Simulation summary

orthorhombic Ta2Mo2CoIrRh2 (space group Pmmm), periodic 1/1 multilayer by r2SCAN+rVV10 → average volume per atom 14.6 Å^3/atom